Q: What does HSE06 hybrid DFT give for K11Cd2Sb5 in P-1?
A: The calculated least direct gap is 1.23 eV.